Computed values

DFT-LDA predicts that Hf2TaTiSi8 [Pm] (remark: doubtful: it includes the strain energy of another functional's geometry) has an energy relative to the composition-weighted average of HfTiSi4 and HfTaSi4 in their P21/m forms of -3.896 meV/atom.